PBEsol ΔSCF on r2SCAN+rVV10 geometries predicts that a C atom (in C4H8O; bonded to H, O and C, and to O of the surface) of reacted butanal (turned into C4H9O2 (with OH from the slab, on Ti)) on hydroxylated anatase TiO2(001) surface (4.7 terminal OH/nm²) (at a coverage of 0.78/nm²) (remark: not checked against measurements; the real surface's full reconstruction is left out; other products may be lower) has a core-level C 1s binding-energy shift (relative to C bonded to H, O and C in gaseous butanal) of -0.39 eV.
harmonic transition-state theory on rev-vdW-DF2 predicts that the reaction CH3CH(CH3)OH* → CH3C(CH3)OH* + H* on Mo(110) precovered with 1.8 CH2CHCHCH2 per nm² (1.12 nm² cell) (remark: this method missed its lab check on clean surfaces' barriers; the layer has a lower arrangement that the search missed; any barrier to entering the layer is left out; may be too fast, as any rise to the separated fragments isn't counted) has a base-10 logarithm of the reaction probability per incident gas molecule at 300 °C, if not blocked by the layer of -4.5.